compound & system & method & remark & result \\
\hline
amorphous Si$_{3}$N$_{4}$ with NH$_{2}$ and NH surface densities of 4.3 and 4.3 nm⁻² & etch step (*N)2SiF2 + HF(g) → (*N)SiF3 + *NH (HF breaking the Si-N back bond, with a neighbouring group of the surface as the proton's relay; once the site has reacted with 1 HF), site: Si, initial bonds: F 1.59 Å, F 1.61 Å, N 1.73 Å, N 1.75 Å, bond broken: 1.73 Å, cell area: 1.16 nm² & transition-state theory on rev-vdW-DF2//r2SCAN+rVV10 & r2SCAN+rVV10 missed its lab check on barriers; a proton is already shared or passed in the adsorbed state; its edge-sharing tetrahedra may be unusually reactive; one patch of a glass that a learned potential made; one site of one small amorphous model; the surface is metastable, as it has a lower form & log10 of the rate constant in s⁻¹ for reaction from the adsorbed state at 25 °C -19.6; log10 of the rate constant in s⁻¹ for reaction from the adsorbed state at 250 °C -5.7; log10 of the rate constant in s⁻¹ for reaction from the adsorbed state at 600 °C 1.7 \\
α-cristobalite SiO2(101) with 4.9 single silanols per nm² & reaction O-Ti(OtBu)3* + H2O → O-Ti(OH)(OtBu)2* + tBuOH (co-reactant's ligand exchange; following O-H* + Ti(OtBu)4 → O-Ti(OtBu)3* + tBuOH; the grafted Ti is bonded to one O of the surface), 1.63 nm² cell & transition-state theory on RPBE//r2SCAN+rVV10 & r2SCAN+rVV10 missed its lab check on barriers; a higher saddle may lie on the way & log10 of the rate constant (s⁻¹) for reaction from the adsorbed state at 300 °C 4.1; log10 of the rate constant (s⁻¹) for reaction from the adsorbed state at 400 °C 5.3 \\
otherwise clean silicon(111)-2×2 with adatoms & reaction F* + H* → HF(g) (recombinative desorption) at an adatom and the nearest rest atom (Si-F and Ge-H), A = 1.54 nm² per surface cell & transition-state theory on RPBE//r2SCAN+rVV10 & r2SCAN+rVV10 missed its lab check on barriers & log10 of the rate constant in s⁻¹ at 400 °C -3.5; log10 of the rate constant in s⁻¹ at 600 °C 0.4; log10 of the rate constant in s⁻¹ at 800 °C 2.8; log10 of the rate constant in s⁻¹ at 1000 °C 4.5 \\
otherwise clean InN(10-10) & reaction SiH3* → SiH2* + H* (decomposition of an adsorbed fragment; the group's H moves to a surface N atom that is two bonds from its site, and its Si atom bonds to a surface In atom that is three or more bonds from its site) at two bonded surface atoms (In-H and N-SiH3), 1.61 nm² cell & transition-state theory on r2SCAN+rVV10 & this method missed its lab check on barriers & log10 of the rate constant in s⁻¹ at 400 °C 4.3; log10 of the rate constant in s⁻¹ at 550 °C 5.9; log10 of the rate constant in s⁻¹ at 700 °C 6.9 \\
clean (111) surface of silicon in its 2×2 adatom reconstruction & reaction GeH3SiH3(g) → GeH3* + SiH3* (dissociative adsorption; GeH3 goes to the Si adatom and SiH3 to the Si rest atom) at an adatom and the nearest rest atom (bare Si and bare Si), A = 1.54 nm² per surface cell & transition-state theory on HSE06-D3(BJ)//r2SCAN+rVV10 & r2SCAN+rVV10 missed its lab check on barriers & log10 of the rate constant in s⁻¹ from the adsorbed state at 800 °C 9.3; log10 of the rate constant in s⁻¹ from the adsorbed state at 1000 °C 9.6 \\